compound  symmetry  case  functional  remark  electron band mass [m_0]
GaAlSe3  #36  -  DFT-LDA  doubtful  0.14
KAuSeS  #87  -  r2SCAN meta-GGA  -  0.67
PbCdBr2I2  #12  atomically thin sheet, 4-layer slab  PBEsol+D3(BJ)  -  0.38
K6O2Se  P-31m  -  DFT-LDA  -  0.34
LiAgPbMnCl6  #146  -  r2SCAN+rVV10  -  1.66
Ca2Zr3O8  #12  -  SG4  -  1.08
zirconium(IV) selenide  #186  atomically thin sheet, 3-layer slab  r2SCAN+rVV10  -  0.40
Mn3Al3SiGe2  #42  -  SCAN  -  1.01
rubidium hexaiodopalladate(IV)  #87  -  LAK  -  0.42
TeSe2  #5  atomically thin sheet, 3-layer slab  r2SCAN+D3(BJ)  doubtful  0.31
BeZnGe2As4  #82  -  DFT (PBEsol)  -  0.20
Li2ReI6  #162  -  DFT (PBEsol)  not the ground state; doubtful  0.81